DFT results

Mn2Ni3Ir3 (space group Pmmm) by r²SCAN → nearest neighbours (Mn–Ir) 2.57 Å, nearest neighbours (Mn–Ni) 2.57 Å, nearest neighbours (Ni–Ir) 2.57 Å, nearest neighbours (Ni–Ni) 2.57 Å
VFeZn2 (space group I4/mmm) by r²SCAN → nearest neighbours (V–Fe) 2.49 Å, nearest neighbours (Fe–Zn) 2.55 Å, nearest neighbours (Zn–Zn) 2.61 Å
CaV5O7 (space group P21/m) by r2SCAN+U → nearest neighbours (V–O) 1.93 Å, nearest neighbours (Ca–O) 2.29 Å
CsCaBi (space group P4/nmm) by r2SCAN+rVV10 → nearest neighbours (Ca–Bi) 3.22 Å, nearest neighbours (Cs–Bi) 3.94 Å